DFT results

crystal; symmetry; case; theory; remark; formation energy [eV]
ZnNi4Y2As3; P-4m2; neutral Va_Ni center (site 2 of 3), 30-atom cell, from the pure elements; hybrid DFT (HSE06); doubtful: it includes the strain energy of another functional's geometry; 0.80
WSTe; Cm; neutral Va_S center (site 3 of 4), 24-atom cell, from the pure elements; BEEF-vdW; doubtful: it includes the strain energy of another functional's geometry; 3.03
AgAu2; I41/amd; neutral Ag_i center, 24-atom cell, Ag-rich; optB88-vdW; doubtful: it includes the strain energy of another functional's geometry; 4.73
NiNaO6I; P312; neutral Ni_i center, 27-atom cell, from the pure elements; DFT (r2SCAN); -; -1.43
Ga5In2As6Sb; R3m; neutral O_i center, 42-atom cell, from the pure elements; SevenNet-l3i5 (machine-learned potential); doubtful; -0.84
Fe15Si; Pm-3m; neutral Si_Fe center (site 1 of 4), 32-atom cell, Fe-rich; r2SCAN+rVV10; doubtful: it includes the strain energy of another functional's geometry; 0.07
Hf4N5; I4/m; neutral Va_Hf center, 36-atom cell, N-rich; r2SCAN+SOC; doubtful: it includes the strain energy of another functional's geometry; -0.29
PbSnS2; Pmmm; neutral Va_S center (next to 6 Pb), 24-atom cell, from the pure elements; vdW-DF-cx; doubtful: it includes the strain energy of another functional's geometry; 2.47
Zn4Sc2MgCa; R-3m; neutral Sc_Zn center (next to 3 Ca, 1 Mg, 4 Sc and 6 Zn), 32-atom cell, from the pure elements; PET-OMAD-S (machine-learned potential); -; 1.36
ordered GaP0.25As0.5Sb0.25; Pm; neutral Sb_As center (site 1 of 2), 32-atom cell, from the pure elements; MACE-MPA-0 (machine-learned potential); -; 0.57
Ba9Ge4O; C2/m; neutral Ge interstitial, 28-atom cell, from the pure elements; SCAN+rVV10; doubtful: it includes the strain energy of another functional's geometry; -0.20
MnLaSbO6; P312; neutral Cu_i center, 27-atom cell, from the pure elements; hybrid DFT (HSE06); doubtful: it includes the strain energy of another functional's geometry; 2.09
TiCo2NiSi5; P3m1; neutral Si vacancy (site 5 of 5), 36-atom cell, from the pure elements; hybrid DFT (HSE06); doubtful: it includes the strain energy of another functional's geometry; 2.88
NbPt5Pd2; I4/mmm; neutral Pt vacancy (next to 4 Nb and 8 Pt), 32-atom cell, from the pure elements; OFR2; doubtful: it includes the strain energy of another functional's geometry; 1.33
Ga5HfMg2; P-1; neutral Va_Mg center, 32-atom cell, from the pure elements; DFT-PBEsol; doubtful; -0.15
ordered HfS0.4Se1.2Te0.4; P3m1; neutral Va_Se center (site 1 of 6), 45-atom cell, from the pure elements; r2SCAN+D3(BJ)-ATM; doubtful: it includes the strain energy of another functional's geometry; 4.18
Sn2GaY6; P-62m; neutral Ga_Sn center, 27-atom cell, from the pure elements; SevenNet-0 (machine-learned potential); -; 0.75
Sn2Sc6N; Fm-3m; neutral Sn_i center, 36-atom cell, from the pure elements; r2SCAN+SOC; doubtful: it includes the strain energy of another functional's geometry; 2.55
Ga4Fe4Y3; I-42m; neutral Va_Ga center, 33-atom cell, from the pure elements; DFT-PBEsol; -; 2.43
ThK4O4; C2/m; neutral O_i center, 27-atom cell, from the pure elements; hybrid DFT (HSE06); doubtful: it includes the strain energy of another functional's geometry; 0.41
SrCuInSe3; P21/m; neutral Cu vacancy, 24-atom cell, from the pure elements; DFT (r2SCAN); -; 0.48
Sc2C3N6; C2/m; neutral Va_N center (site 1 of 3), 33-atom cell, from the pure elements; PET-OMAD-S (machine-learned potential); -; 2.14
ordered CaHf0.5Zr0.5Sb2; P2/m; neutral Hf_Ca center (site 1 of 2), 32-atom cell, from the pure elements; PET-OMat-S (machine-learned potential); -; 1.51
PdBaGe2; R-3m; neutral Va_Ge center, 52-atom cell, from the pure elements; hybrid DFT (HSE06); doubtful: it includes the strain energy of another functional's geometry; 1.29